Calculated properties

When monoclinic Ca$_2$Zn$_4$S$_2$TeSe$_3$ [C2] is calculated with DFT-HSE06, the theoretical minimum direct band gap is 2.327 eV.

When K2CsOBr [P4/mmm] is calculated with DFT (LDA), the heat of formation is -1.67 eV atom⁻¹.